Q: What does HSE06 give for a vacancy of C next to a vacancy of C in 3C-SiC (F-43m) (3C polytype, charge +1, spin 1/2, about Cs symmetry, nucleus: Si with 3 C at 1.87 to 1.91 Å and 1 Si at 2.63 Å, with the most spin, mean of 2 alike) (remark: the isotropic part lacks core polarization)?
A: The ²⁹Si HFC A_xx (principal value of smallest magnitude) is -190 MHz, the ²⁹Si A-tensor principal component of second-largest magnitude is -192 MHz and the largest-magnitude principal component of A(²⁹Si) is -281 MHz.

Task: estimate the HSE06 result for the H_i–Sn_Si center in Si-I (charge 0, spin 1/2, about C3v symmetry, nucleus: Si with 4 Si at 2.35 to 2.36 Å, 3.95 Å from the atom with the most spin, mean of 3 alike) (remark: this charge is never the stable one; sensitive to the k-mesh; the isotropic part lacks core polarization).
Answer: ²⁹Si HFC A_xx (principal value of smallest magnitude) -7.72 MHz, ²⁹Si A-tensor principal component of second-largest magnitude -8.29 MHz and largest-magnitude principal component of A(²⁹Si) -17.4 MHz

Task: estimate the HSE06 result for the point defect Fe_i in β-Si3N4 (P63/m) (charge -2, spin 1, about Cs symmetry, nucleus: Si with 4 N at 1.80 to 1.82 Å and 1 Fe at 2.42 Å, 2.42 Å from the atom with the most spin) (remark: the isotropic part lacks core polarization).
Answer: ²⁹Si HFC A_xx (principal value of smallest magnitude) 49.1 MHz, ²⁹Si A-tensor principal component of second-largest magnitude 49.5 MHz and largest-magnitude principal component of A(²⁹Si) 57.7 MHz

Task: estimate the HSE06 result for the point defect H_i in α-quartz SiO2 (charge 0, spin 1/2, about C2 symmetry, nucleus: Si with 4 O at 1.61 to 1.62 Å, 2.47 Å from the atom with the most spin, mean of 2 alike) (remark: this charge is never the stable one; the isotropic part lacks core polarization).
Answer: ²⁹Si HFC A_xx (principal value of smallest magnitude) 2.65 MHz, ²⁹Si A-tensor principal component of second-largest magnitude 4.41 MHz and largest-magnitude principal component of A(²⁹Si) 4.49 MHz